First-principles data

LAK run on Nb6AlGa [Pm-3], 1 + 1 superlattice finished: DOS within ~0.4 eV of EF = 1.117 states/eV per atom
DFT (PBEsol) run on Pd2CoNiSi4 [P4mm], 1 + 1 superlattice finished: DOS within ~0.4 eV of EF = 0.305 states/eV per atom